freestanding (111)-oriented HfO2 thin film 5 cation layers thick, cut from the ferroelectric orthorhombic Pca2_1 phase, bulk P ∥ c, 1 × [substitutional N_O on the +P face, H⁺(ads) on the −P face] per 45 Å² cell | r²SCAN+rVV10 (remark: not checked against measurements) | surface energy (mean of both faces, relative to the crystal and free NH3 and H2O at 0 K) 1.87 J/m^2 | energy with respect to the bulk monoclinic (P21/c) phase and isolated NH3 and H2O molecules at 0 K 568.4 meV per cation | total energy of the corresponding bulk phase relative to the bulk m-phase (P21/c) 44.8 meV per cation | per-pair energy of placing charges on the bare film's surfaces by reaction with NH3 and elimination of H2O (negative means energetically favourable) 0.586 eV
non-crystalline SiO2 with 4.1 surface OH groups per square nanometer, HfCl4 adsorbed on a full inhibitor layer of butyl(dimethylamino)dimethylsilane (bound by SiMe2(nBu)(NMe2) + H* → SiC6H15* + C2H7N; 2.1 per nm²), less one molecule per cell,, 1.45 nm² slab cell, gas phase at 10 Pa | transition-state theory on r²SCAN+rVV10 (remark: not checked against measurements; one patch of a glass that a learned potential made; the slab has a lower form; with estimated vibrations) | lg θ_eq for molecular adsorption at 250 °C, with no reactions considered -4.6
CaGaGe in P63/mmc, r2SCAN-optimized geometry | DFT-r2SCAN | average Fermi velocity 4.70 ×10⁵ m/s
rutile TiO2 in P42/mnm, F on O's site, charge 0, spin 1/2, about Cs symmetry, nucleus: O with 3 Ti at 1.88 to 1.98 Å, 1.98 Å from the atom with the most spin | DD-PBE0 on HSE06 geometries (remark: the sign means little, as η is near 1) | oxygen-17 quadrupole coupling constant (QCC) 1.09 MHz